We ran HSE06 hybrid DFT on MnTe in No. 225 (+1.5% biaxial strain in the (111) plane, other dimensions held) (remark: not the ground state) and found that its maximum local spin moment is 4.564 Bohr magnetons. Experimentally, unstrained MnTe (NiAs type, P63/mmc) has an ordered moment of 5 μB (for Mn).
We ran r2SCAN+rVV10 on Al4Co2Ni in No. 8 (remark: doubtful: it includes the strain energy of another functional's geometry) and found that its heat of formation is -0.44 eV/atom.
When CN7Ta8 in No. 6 (+1.5% uniaxial strain along [100]) is calculated with r2SCAN meta-GGA, the a-axis length is 5.702 Å, the unit-cell parameter b is 6.429 Å, the cell length c is 5.711 Å, the density ρ is 12.36 g/cm³, the average nearest-neighbor distance ⟨d_NN⟩ is 2.057 Å and the minimum distance from N to its nearest neighbors is 2.016 Å.
We ran PET-OMat-S+D3(BJ) (machine-learned potential) on AlN3ScY in No. 156 (-0.8% uniaxial strain along [1-100]) and found that its average volume per atom is 11.2 Å³ per atom.